Calculated properties

diamond cubic Si, N at a substitutional site adjacent to Al at a substitutional site, charge -1, spin 1/2, about Cs symmetry, nucleus: Si with 4 Si at 2.35 to 2.36 Å, 3.77 Å from the atom with the most spin by DD-PBE0 on HSE06 geometries => net spin on the atom (in its Voronoi cell) 0.032 electrons